Simulation summary

BaCaSn [P4/nmm], (001) surface by r²SCAN → surface energy per unit area 0.40 J m⁻²
NiAs-type magnesium telluride [P6₃/mmc], (112̄4) slab by r2SCAN+rVV10 → surface energy per unit area 0.54 J m⁻²
sodium bromide [F4̄3m], (331) slab by r2SCAN+rVV10 → surface energy per unit area 0.30 J m⁻²; vs experiment: NaBr (Fm-3m): surface energy 0.178 J/m² ((001) face, extrapolated to 0 K, cleavage or contact angle)
Ba₁₁Ca₆MgB₁₂N₂₄ [Cm], (010) slab by r2SCAN+rVV10 (remark: perhaps lowered by a distortion) → surface energy per unit area 1.09 J m⁻²
scheelite calcium tungsten oxide, (101) slab by r²SCAN → surface energy per unit area 0.70 J m⁻²
Ba4GeP4 [P-43n], (110) surface by r2SCAN+rVV10 → surface energy per unit area 0.95 J m⁻²
Sb₉Te [R3̄m], (0001) slab by r2SCAN+D4 → surface energy per unit area 0.20 J m⁻²
Mg2HfN3 [C2/m], (10-1) surface by r²SCAN → surface energy per unit area 0.73 J m⁻²
LuSeCl [Pmmn], (001) slab by r2SCAN+D4 → surface energy per unit area 0.09 J m⁻²
Pt₄Cu₂ZnAl [P4/mmm], (113) slab by r²SCAN → surface energy per unit area 1.77 J m⁻²
TaFeCo [Imma], (011) slab by r²SCAN → surface energy per unit area 2.81 J m⁻²
lead hafnate [R3c], (011̄2) slab, another cut of the same face by r²SCAN → surface energy per unit area 1.15 J m⁻²